Calculations on the (100) face of tetragonal Nb5Mo4 [I4/mmm, tetragonal] (14.4 Å film) with r2SCAN yield an avg. NN distance r_NN of 2.708 angstrom, a film thickness (nucleus to nucleus) of 13.14 angstrom and a smallest interatomic separation of 2.545 angstrom. With PBEsol, we obtain for the (11-20) face of hexagonal LaAuSn [P6_3mc, hexagonal] (4.8 Å film) an avg. NN distance r_NN of 2.844 angstrom, a film thickness (nucleus to nucleus) of 2.797 angstrom and a smallest interatomic separation of 2.843 angstrom. Calculations on the (11-20) face of rhombohedral SrAuAg2 [R3m, rhombohedral] (4.7 Å film) with r2SCAN yield an avg. NN distance r_NN of 2.888 angstrom, a film thickness (nucleus to nucleus) of 2.461 angstrom and a smallest interatomic separation of 2.778 angstrom. Calculations on the (110) face of tetragonal Y2ScAg [P4/mmm, tetragonal] (4.9 Å film) with r2SCAN yield an avg. NN distance r_NN of 2.973 angstrom, a film thickness (nucleus to nucleus) of 2.498 angstrom and a smallest interatomic separation of 2.948 angstrom. With r2SCAN, we obtain for the (110) face of monoclinic CsSnSb [C2/m, monoclinic] (8.4 Å film) an avg. NN distance r_NN of 3.203 angstrom, a film thickness (nucleus to nucleus) of 7.036 angstrom and a smallest interatomic separation of 2.774 angstrom. Calculations on the (100) face of monoclinic In3P2As [C2, monoclinic] (18.9 Å film) with HSE06 yield an avg. NN distance r_NN of 2.559 angstrom, a film thickness (nucleus to nucleus) of 17.47 angstrom and a smallest interatomic separation of 2.514 angstrom. With HSE06, we obtain for the (100) face of orthorhombic Sr2CdSb2 [Cmc2_1, orthorhombic] (9.5 Å film) an avg. NN distance r_NN of 3.001 angstrom, a film thickness (nucleus to nucleus) of 7.698 angstrom and a smallest interatomic separation of 2.805 angstrom. With r2SCAN, we obtain for the (100) face of tetragonal SrIrBN [P4/nmm, tetragonal] (16.9 Å film) an avg. NN distance r_NN of 1.906 angstrom, a film thickness (nucleus to nucleus) of 15.07 angstrom and a smallest interatomic separation of 1.343 angstrom. Calculations on the (110) face of cubic MgYHgTl [F-43m, cubic] (10.2 Å film) with PBEsol yield an avg. NN distance r_NN of 3.057 angstrom, a film thickness (nucleus to nucleus) of 8.391 angstrom and a smallest interatomic separation of 3.012 angstrom. With PBEsol, we obtain for the (11-20) face of hexagonal CoNi [P-6m2, hexagonal] (7.4 Å film) an avg. NN distance r_NN of 2.371 angstrom, a film thickness (nucleus to nucleus) of 5.988 angstrom and a smallest interatomic separation of 2.356 angstrom. Calculations on the (100) surface of SnTe5 [P2/m] (5.5 Å film) with r2SCAN yield an avg. NN distance r_NN of 3.032 angstrom, a film thickness (nucleus to nucleus) of 3.314 angstrom and a smallest interatomic separation of 2.998 angstrom. Calculations on the (11-20) face of rhombohedral ZnInPS [R3m, rhombohedral] (16.0 Å film) with HSE06 yield an avg. NN distance r_NN of 2.396 angstrom, a film thickness (nucleus to nucleus) of 14.92 angstrom and a smallest interatomic separation of 2.338 angstrom. Calculations on the (001) surface of Fe3N2 [Pnma] (16.5 Å film) with r2SCAN yield an avg. NN distance r_NN of 1.993 angstrom, a film thickness (nucleus to nucleus) of 15.42 angstrom and a smallest interatomic separation of 1.864 angstrom. Calculations on the (110) face of tetragonal Sr3Au2Sn [P4/mmm, tetragonal] (8.0 Å film) with PBEsol yield an avg. NN distance r_NN of 3.212 angstrom, a film thickness (nucleus to nucleus) of 5.539 angstrom and a smallest interatomic separation of 3.064 angstrom. Calculations on the (110) face of tetragonal BaY4In5 [P4/mmm, tetragonal] (8.0 Å film) with r2SCAN yield an avg. NN distance r_NN of 3.260 angstrom, a film thickness (nucleus to nucleus) of 6.372 angstrom and a smallest interatomic separation of 3.169 angstrom. Calculations on the (001) face of monoclinic Zr2In [C2/m, monoclinic] (13.8 Å film) with r2SCAN yield an avg. NN distance r_NN of 3.071 angstrom, a film thickness (nucleus to nucleus) of 11.88 angstrom and a smallest interatomic separation of 3.018 angstrom. Calculations on the (11-20) face of hexagonal CsLuTe2 [P6_3/mmc, hexagonal] (8.8 Å film) with HSE06 yield an avg. NN distance r_NN of 3.137 angstrom, a film thickness (nucleus to nucleus) of 7.729 angstrom and a smallest interatomic separation of 2.884 angstrom. With r2SCAN, we obtain for the (100) face of tetragonal YRhBi2 [P4/nmm, tetragonal] (6.8 Å film) an avg. NN distance r_NN of 2.910 angstrom, a film thickness (nucleus to nucleus) of 5.098 angstrom and a smallest interatomic separation of 2.640 angstrom. Calculations on the (11-20) surface of HfTiNbN3 [P3m1] (7.7 Å film) with r2SCAN yield an avg. NN distance r_NN of 2.051 angstrom, a film thickness (nucleus to nucleus) of 6.285 angstrom and a smallest interatomic separation of 1.964 angstrom. Calculations on the (11-20) face of trigonal dihafnium sulfide (Hf2S) [P-3m1, trigonal] (10.3 Å film) with r2SCAN yield an avg. NN distance r_NN of 2.555 angstrom, a film thickness (nucleus to nucleus) of 9.063 angstrom and a smallest interatomic separation of 2.507 angstrom. With PBEsol, we obtain for the (110) face of monoclinic Mn3Fe4 [C2/m, monoclinic] (3.8 Å film) (remark: doubtful) an avg. NN distance r_NN of 2.330 angstrom, a film thickness (nucleus to nucleus) of 2.596 angstrom and a smallest interatomic separation of 2.294 angstrom. With r2SCAN, we obtain for the (100) face of monoclinic IrSnSe [P2_1/c, monoclinic] (11.8 Å film) an avg. NN distance r_NN of 2.496 angstrom, a film thickness (nucleus to nucleus) of 9.713 angstrom and a smallest interatomic separation of 2.409 angstrom. Calculations on a two-dimensional crystal of Bi2Te3-type indium(III) telluride (2 layers) with r2SCAN+D3(BJ) yield an avg. NN distance r_NN of 2.925 angstrom, a thickness d from the bottommost to the topmost atom of 16.66 angstrom and a mean spacing of neighbouring layers of 9.746 angstrom. With HSE06, we obtain for the (110) face of cubic Fr3FeF6 [Fm-3m, cubic] (6.8 Å film) an avg. NN distance r_NN of 2.244 angstrom, a film thickness (nucleus to nucleus) of 5.033 angstrom and a smallest interatomic separation of 1.900 angstrom.